First-principles data

| Compound | Space group | Case | Method | Remark | Result |
|---|---|---|---|---|---|
| CaZn₂Sn₂ | I4/mmm | - | PET-OMat-S (machine-learned potential) | - | energy of formation -0.25 eV per atom |
| Mn₃Fe₃PdNi | Cmcm | at 3 GPa | DFT-r2SCAN | - | net moment 2.56 μB per atom |
| AuAl₈ | I4/mmm | +1.5% biaxial strain parallel to (100) | r2SCAN-L | - | density of states within about 0.2 eV of the Fermi level 0.332 states/eV per atom |
| AgAlGeS4 | C2 | - | DFT-r2SCAN | - | volume 22.6 Å³ per atom |
| MgHg₃STe₃ | Amm2 | - | DFT-PBEsol | - | shear modulus (Hill average) 12.47 GPa; Young's modulus (Hill average) 34.12 GPa; Poisson's ratio (Hill average) 0.368; longitudinal speed of sound in a polycrystal 2.965 km/s; transverse speed of sound in a polycrystal 1.356 km/s; elastic Debye temperature 143.6 K |
| TaS₂ | R3̄m | at 4 GPa | DFT (LDA) | - | density of states within about 0.2 eV of the Fermi level 0.447 states/eV per atom; mean Fermi velocity 5.816 10⁵ m/s |
| Sc₂Pd₃Ag | P4mm | +2% biaxial strain parallel to (001) | MACE-MPA-0 (machine-learned potential) | - | energy relative to the unstrained cell 5.701 meV/atom; mean in-plane stress, positive in tension 2.551 GPa |
| Ca2WSeO8 | P2/c | +2.25% uniaxial strain along [100], other dimensions held | DFT-PBEsol | - | hole mass (harmonic mean over directions) 2.319 m_e; energy relative to the unstrained cell 2.288 meV/atom; uniaxial stress, positive in tension 2.994 GPa |
| Ta₅Nb₅Mn₂ | Pmm2 | ordering with Pmm2 symmetry, 52% of pairs unlike | MACE-MPA-0 (machine-learned potential) | - | elastic Debye temperature 288.4 K |
| Na₆CdSn₂ | C2/m | - | PBEsol+SOC | - | density of states within about 0.2 eV of the Fermi level 0.154 states/eV per atom |
| TmMn₂Ge₂ | I4/mmm | -1.5% biaxial strain parallel to (110) | SevenNet-0 (machine-learned potential) | - | energy relative to the unstrained cell 4.865 meV/atom; mean in-plane stress, positive in tension -3.183 GPa |
| AuCuBr₆ | R3̄ | -3% biaxial strain parallel to (0001) | DFT-r2SCAN | - | lattice constant a 6.380 Å; lattice constant c 17.72 Å; density 5.902 g/cm³; mean distance to the nearest neighbour 2.538 Å; shortest distance from Au to its first shell of neighbours 2.570 Å; longest distance from Au to its first shell of neighbours 2.570 Å |
| Ba₃As₂Bi | P6̄2m | - | DFT-HSE06 | doubtful: it includes the strain energy of another functional's geometry | energy of formation -1.15 eV per atom |
| Fe₇Co₃ | P3m1 | - | MEAM (force field) | - | bulk modulus 188 GPa |
| CaZnSe2 | I-42d | - | HSE06@PBE | - | calculated smallest direct gap 2.574 eV |
| Ti₂VMo₂ | R3̄m | at 6 GPa | vdW-DF3-opt2 | - | density of states within about 0.2 eV of the Fermi level 1.252 states/eV per atom |